DFT results

α-cristobalite SiO2(101) with 4.9 single silanols per nm², gain peak (mostly the O-C stretch of CH3 bonded to O) in the infrared difference spectrum (after less before, reacting groups only, field normal to the surface, 20 cm-1 line width) of the step O-HfCl3* + MeOH → O-HfCl2(OMe)* + HCl (earlier: HfCl4 binds at O-H and loses Cl as HCl), 1.6 nm² cell by r2SCAN+rVV10 (remark: not checked against measurements; the product may have lower forms) => IR intensity gain per cell, expressed as a single line of equal peak height 28 km/mol